Tantalum-site silicon (SiTa) in B-ditantalum pentoxide was studied in r2SCAN meta-GGA, where its Bader charge on Si for defect charge state q = +3 equals 3.32 e and its Bader charge on Si for defect charge state q = -1 equals 3.32 e.